First-principles data

Formula & Symmetry & Case & Method & Remark & Result \\
\hline
polar Pca2₁ Hf0.5Zr0.5O2 containing Y on 6.25% of cation sites together with compensating O-site vacancies on 1.56% of O sites & - & (001) film at +2% biaxial strain, one quasi-random Hf15Zr15Y2O63 cell, uniform polarization reversal with the polar and spacer layers swapping roles & r2SCAN+rVV10 & not checked against measurements & ΔE between final and initial polarization states, E_final − E_initial, with dopants kept on their original sites 9.2 meV per formula unit; spontaneous polarization P_s (half the switched charge along c) 41.4 μC cm⁻² \\
w-CoO(0001) with a bridging OH density of 5.7 × 10¹⁴ cm⁻² (Co native oxide model) & - & full inhibitor layer of butanethiol (bound by BuSH + OH* → C4H9S* + H2O), 1.40 nm² cell, 5.7 molecules per nm² & r2SCAN+rVV10 & - & slab HOMO energy vs. vacuum -3.96 eV; LUMO energy of the slab relative to the vacuum level -2.97 eV \\
AlN(0001), with three F for every four top Al atoms & - & reaction AlCl* + F* + SiCl4(g) → AlCl2* + SiFCl3(g) at a top Al atom (originally bonded to 3 N and 3 F), 1.33 nm² cell & r2SCAN+rVV10 & not checked against measurements; the polar slab has an unscreened field & reaction energy ΔE for taking up the ligand -0.60 eV \\
TiN & Fm-3m & A step (close-packed, with a square microfacet) on the N-ended (111) surface, unreconstructed, one layer high, from the vicinal (335) surface with terraces 9.5 Å wide, lowest-energy edge termination in PBEsol at midway chemical potentials, whose least coordinated atom is N with 3 neighbours, with 0.33 fewer N atoms per period than the crystal and its terraces would have & RPBE on rescaled PBEsol geometries & the same calculation in r2SCAN+rVV10 missed its lab check; a single point with large forces left, so relaxing it would change the energy; the unreconstructed terrace may be unstable against steps & step formation energy per period at chemical potentials midway between the elemental limits -801 meV; ledge energy per unit length at the centre of the chemical potential window set by the pure elements -264.7 meV/Å; ledge energy per edge period in equilibrium with a pure titanium reservoir -1313 meV; ledge energy per edge period in equilibrium with a pure nitrogen reservoir -290 meV \\
clean Ru(0001) & - & band of the C-H stretch of CH bonded to two C and Ru (the higher in wavenumber of 2 such; 3 modes per cell) at the reacting site after the step aniline → NHPh* + H* (aniline dissociates at a bond to H), 1.0 nm² cell & PBEsol & not checked against measurements; the product may have lower forms & out-of-plane IR intensity per cell 0.1 km/mol \\
Sr3Ti2O7 in the Ruddlesden-Popper structure & - & (001) film at +1% biaxial strain, space group I4/mmm & LDA & not checked against measurements; its symmetry isn't settled & ΔE_strain relative to the unstrained structure 31.0 meV per formula unit; mean of the two in-plane principal stresses (tension taken as positive) 3.2 GPa \\
reaction Bi(OH)2(g) + e⁻ → Bi(OH)(g) + OH⁻(g) & - & - & PBE0-D3(BJ)//ωB97X-D3(BJ) & not checked against measurements & thermodynamic threshold (T = 0 K) 1.08 eV \\
twin boundary on the (22-43) plane of WC-type TaN & - & - & r2SCAN & - & minimum N-N internuclear distance 2.71 angstrom; minimum N-Ta internuclear distance 2.03 angstrom; minimum Ta-Ta internuclear distance 2.67 angstrom \\
an O vacancy near the interface of monoclinic HfO2(001) on amorphous SiO2 & - & 3.4 Å into the amorphous SiO2 from interface 1, at a site bonded to 2 Si & r2SCAN & one site in one model; the same calculation in HSE06 missed its lab check & (+2/0) charge transition level above the VBM of monoclinic HfO2 1.58 eV \\
hafnium silicon telluride & P4/nmm & r2SCAN structure & r2SCAN+SOC & without dispersion, so weakly bound layers or chains may lie too far apart & ⟨v_F⟩ 7.52 ×10⁵ m/s \\
zinc-blende Si0.5Ge0.5 & - & nearest-neighbor Vac_Ge–O_i pair, an ordered alloy, in its lowest form at each charge & DD-r2SCAN & not checked against measurements & lowest principal elastic dipole moment at charge 0 (positive sign: defect expands the lattice) -15.7 eV; intermediate eigenvalue of the elastic dipole tensor in charge state 0 (positive for lattice expansion) -14.7 eV; largest eigenvalue of the defect force-dipole tensor at charge 0 (positive when the defect expands the lattice) 3.8 eV \\
O interstitial in amorphous In-Ga-O (In:Ga = 1:2) & - & charge 0, as a peroxide ion, with O bonded to Ga at 1.95 Å, In at 2.20 Å, and O bonded to Ga at 2.02 Å, In at 2.17 Å & r2SCAN & a learned potential made the glass & r(O–O) 1.478 angstrom; largest harmonic vibrational wavenumber with only the defect atoms free to move 885 1/cm; avg. Bader charge per atom of that O -0.70 e \\